interstitial O2 in a-InGaZnO4 (cooling rate 270 K/ps), defect charge state 0, spin-1 O2 molecule, neither O metal-bound by r²SCAN (remark: a learned potential made the glass) -> d_O–O 1.219 Å, wavenumber of the highest harmonic normal mode of the defect in a frozen host 1476 cm^-1, average Bader charge of those O atoms -0.07 e